Computed values

[r2SCAN meta-GGA] Mo3 Te4 [#148], (01-12) slab: work function φ = 5.22 eV
[DFT-LDA] B1 S3 Sc4 [#166], (01-18) slab: work function φ = 3.60 eV
[r²SCAN+rVV10] Ac2 Ga2 Te1 [#166], (01-18) slab: work function φ = 3.42 eV
[r2SCAN meta-GGA] Cu2 Se3 [#51], (201) slab: work function φ = 5.35 eV
[r2SCAN meta-GGA] D022-TiGa₃ [#139], (101) slab: work function φ = 4.52 eV
[r2SCAN meta-GGA] Al5 Co2 Ta1 [#139], (114) slab, ISPIN = 1: work function φ = 4.69 eV
[r2SCAN meta-GGA] Cd6 Nd1 [#139], (310) slab: work function φ = 3.73 eV
[r2SCAN meta-GGA] C3 Ho2 W2 [#12], (31-1) slab: work function φ = 3.56 eV